ωB97M-V//r2SCAN+rVV10 gives the reaction O-Hf(NEtMe)3* + H2Se → O-Hf(NEtMe)2(SeH)* + HNEtMe (co-reactant's ligand exchange; following O-H* + Hf(NEtMe)4 → O-Hf(NEtMe)3* + HNEtMe; the grafted Hf is bonded to one O and one OH of the surface) on α-cristobalite SiO2(101) surface with a single-silanol density of 4.9 nm⁻² (surface supercell of 1.63 nm²) (remark: not checked against measurements; includes a rearrangement after desorption; other bonds change too) an energy of desorption of the gaseous product of -0.51 eV.